Simulation summary

Calculations on the interface of potassium niobate with PbZr₀.₂₅Hf₀.₇₅O₃, strained to KNbO₃ (001) with a dielectric-dependent hybrid+SOC (remark: this method failed a lab check: barrier for electrons) yield an electron barrier from the first layer into the second of 0.764 eV.

With HSE06+SOC, we obtain for the interface of GaAs₀.₈₇₅P₀.₁₂₅ with In₀.₂₅Al₀.₇₅P, strained to GaAs (001) an electron barrier from the first layer into the second of -0.146 eV, a hole barrier from the first layer into the second of 0.794 eV, a theoretical first layer's gap of 1.401 eV and a theoretical second layer's gap of 2.049 eV.

Calculations on the interface of Si₀.₇₁₈₇₅Ge₀.₂₈₁₂₅ with silicon, strained to Si₀.₂₅Ge₀.₇₅ (110) with HSE06+SOC yield an electron barrier from the first layer into the second of -0.161 eV, a hole barrier from the first layer into the second of 0.147 eV, a theoretical first layer's gap of 0.923 eV and a theoretical second layer's gap of 0.909 eV.

With HSE06+SOC, we obtain for In0.5625Ga0.4375As0.1875P0.75Sb0.0625/In0.3125Al0.3125Ga0.375As on GaAs(110) an electron barrier from the first layer into the second of 0.098 eV, a hole barrier from the first layer into the second of -0.080 eV, a theoretical first layer's gap of 1.368 eV and a theoretical second layer's gap of 1.386 eV.

Calculations on K0.5Na0.5Ta0.25Nb0.75O3/SrSnO3 on SrSnO3(001) with a dielectric-dependent hybrid+SOC (remark: this method failed a lab check: barrier for electrons) yield an electron barrier from the first layer into the second of 0.540 eV.

Calculations on the interface of Al₀.₆₂₅Ga₀.₃₇₅As with AlAs₀.₃₇₅P₀.₆₂₅, strained to AlAs₀.₆₈₇₅P₀.₃₁₂₅ (001) with HSE06+SOC yield an electron barrier from the first layer into the second of -0.408 eV, a hole barrier from the first layer into the second of 0.515 eV, a theoretical first layer's gap of 1.875 eV and a theoretical second layer's gap of 1.981 eV.

Calculations on MgS0.5625Se0.4375/MgSe0.8125Te0.1875 on InP(001) with HSE06+SOC yield an electron barrier from the first layer into the second of -0.029 eV, a hole barrier from the first layer into the second of -0.916 eV, a theoretical first layer's gap of 3.814 eV and a theoretical second layer's gap of 2.869 eV.

Calculations on the interface of AlAs₀.₈₇₅P₀.₁₂₅ with AlAs₀.₆₈₇₅P₀.₃₁₂₅, strained to GaAs (001) with HSE06+SOC yield an electron barrier from the first layer into the second of -0.106 eV, a hole barrier from the first layer into the second of 0.062 eV, a theoretical first layer's gap of 1.974 eV and a theoretical second layer's gap of 1.930 eV.

With HSE06+SOC, we obtain for the interface of zinc oxide with Mg₀.₂₅Cd₀.₀₆₂₅Zn₀.₆₈₇₅O, strained to GaN (0001) an electron barrier from the first layer into the second of 0.146 eV, a theoretical first layer's gap of 2.459 eV and a theoretical second layer's gap of 2.854 eV.

Calculations on the interface of PbHf₀.₇₅Sn₀.₂₅O₃ with BiYO₃, strained to PbHf₀.₇₅Sn₀.₂₅O₃ (001) with a dielectric-dependent hybrid+SOC (remark: this method failed a lab check: barrier for electrons) yield an electron barrier from the first layer into the second of 0.433 eV.

Calculations on InSb/In0.9375Ga0.0625As0.125Sb0.875 on InAs0.125Sb0.875(001) with HSE06+SOC (remark: a layer has next to no gap) yield an electron barrier from the first layer into the second of -0.192 eV, a hole barrier from the first layer into the second of 0.052 eV, a theoretical first layer's gap of 0.104 eV and a theoretical second layer's gap of -0.036 eV.

With HSE06+SOC, we obtain for AlN/In0.375Al0.625N on GaN(0001) an electron barrier from the first layer into the second of -1.766 eV, a theoretical first layer's gap of 5.080 eV and a theoretical second layer's gap of 2.795 eV.